Calculated properties

Compound & Symmetry & System & Theory & Remark & Result \\
\hline
cubic LiAg₂Ga & Fm3̄m & (110) surface plane, 8.8 Å thick layer & DFT-PBE & doubtful: it includes the strain energy of another functional's geometry & surface energy 0.85 J/m² \\
tetragonal LaPd₂Al₂ & P4/nmm & (100) surface plane, 8.8 Å thick layer & DFT-PBE & - & work function 3.76 eV \\
TiS₂ & - & point defect Sb_Ti in a sheet, 1 of 12 replaced & DFT (LDA) & - & lattice constant a 3.357 Å; height between the outermost atoms 2.854 Å; mean distance from the doped site to its 6 nearest neighbours 2.517 Å; change in area per atom 2.539 % \\
W2SSeTe2 & P3m1 & neutral Te-on-W antisite (next to 3 S and 3 Te), 24-atom cell & r²SCAN+rVV10 & - & mean outward shift of the defect site's first shell of neighbours 0.223 Å; largest shift of a host atom 0.479 Å \\
trigonal K₂PtC₂ & P3̄m1 & (112̄0) surface plane, 7.6 Å thick layer & HSE06@PBE & - & ionization potential 3.35 eV \\
MoN & P63/mmc & (10-10) surface, 12.4 Å film & DFT (r2SCAN) & - & density of states within about 0.2 eV of the Fermi level 0.496 states/eV per atom \\
orthorhombic Ni₅CuAl₆ & Cmmm & (010) surface plane, 6.1 Å thick layer & DFT-PBEsol & - & calculated band gap 0.00 eV \\
orthorhombic TiIrO₄ & Cmmm & point defect In_Ir, 1 of 4 replaced & DFT (r2SCAN) & - & substitution energy -1.91 eV \\